DFT results

Compound & Space group & Functional & Result \\
\hline
monoclinic NaLaSiS4 & P21 & r2SCAN shifted to the HSE06 gap & direct absorption onset at α = 1 μm⁻¹ 3.82 eV; calculated energy difference ΔE (absorption onset minus band gap) 0.10 eV; direct absorption onset at α = 10 μm⁻¹ 4.29 eV; coefficient of direct absorption for 589 nm light 0.00 per μm; photovoltaic efficiency limit of a 0.5 μm film from direct optical transitions 0.2 % \\
Zr5Co2Ge & I4/mcm & r2SCAN meta-GGA & DOS(E_F) 0.98 per eV per atom \\
triclinic C18H14O & P-1 & r2SCAN+rVV10 & ΔE_hull 163 meV/atom; atomization energy per atom 5.33 eV/atom; ρ 1.39 g/cm³ \\
orthorhombic Ti2MoSn & Cmcm & r2SCAN meta-GGA & mean imaginary part of the interband dielectric function from 800 to 2500 nm 34 \\
orthorhombic LaPtZn & Pnma & r2SCAN meta-GGA & reflectance trough wavelength 440 nm; reflectance at the dip 41 % \\
orthorhombic Ba3Al2N4 & Pnna & r2SCAN meta-GGA & m_h* (∥ c) 1.1 m_0; a-axis hole effective mass 1.6 m_0; b-axis hole mass m_h,b 7.2 m_0 \\
β-lead(II) oxide & Pbcm & r2SCAN+rVV10 & CBM effective mass 0.35 m_0 \\
monoclinic Ni2(TeO3)Cl2 & P21/m & r2SCAN+U+rVV10 & hole effective mass m_h* at 5° from the (100) normal 1.1 m_0; effective hole mass along a direction tilted 5° from the c axis 3.1 m_0; b-axis hole mass m_h,b 6.5 m_0 \\
NbW2Mo3 & Cmmm & r2SCAN meta-GGA & average Bader volume of Nb 13.8 Å³; average Bader volume of W 17.4 Å³; average Bader volume of Mo 15.9 Å³ \\
orthorhombic La2InN & Cmcm & r2SCAN meta-GGA & imaginary dielectric function ε_2 (interband only) at 3 eV 7.7; imaginary dielectric function ε_2 (interband only) at 5 eV 7.6 \\
monoclinic Ca3Mg7Ga4 & C2/m & r2SCAN meta-GGA & single-crystal elastic constant C44 42.8 GPa; single-crystal elastic constant C55 15.8 GPa; single-crystal elastic constant C66 35.2 GPa; single-crystal elastic constant C15 -9.4 GPa; single-crystal elastic constant C25 2.9 GPa; single-crystal elastic constant C35 2.4 GPa \\
tetragonal ordered MgGa0.8Al0.2 & P4/mmm & r2SCAN meta-GGA & volume-normalized absorption cross section of a small nanosphere in water (400–700 nm) 6.7 μm²/μm³; volume-normalized absorption cross section of a small nanosphere in water (700–1350 nm) 2.7 μm²/μm³ \\
orthorhombic Li7N2Br & Cmmm & HSE06 hybrid DFT & calculated VBM–CBM gap 2.66 eV \\
trigonal CoTiRuO6 & P-31c & r2SCAN+U & EFG tensor eigenvalue V_zz for Co 9.31 ×10²¹ V/m²; EFG asymmetry (Co) 0.00; size of the Co NMR quadrupolar coupling C_Q 94.5 MHz; highest pure quadrupole resonance frequency of cobalt 20.3 MHz; EFG tensor eigenvalue V_zz for Ti 0.93 ×10²¹ V/m²; EFG asymmetry (Ti) 0.00 \\
orthorhombic Sr2Au & Cmc21 & r2SCAN meta-GGA & imaginary dielectric function ε_2 (interband only) at 3 eV 2.5; imaginary dielectric function ε_2 (interband only) at 5 eV 3.9 \\
V3MoRu & C2/m & r2SCAN meta-GGA & EFG tensor eigenvalue V_zz for Mo -0.30 ×10²¹ V/m²; EFG asymmetry (Mo) 0.75; size of the Mo NMR quadrupolar coupling C_Q 0.160 MHz; highest pure quadrupole resonance frequency of molybdenum 0.044 MHz; EFG tensor eigenvalue V_zz for Ru -1.63 ×10²¹ V/m²; EFG asymmetry (Ru) 0.10 \\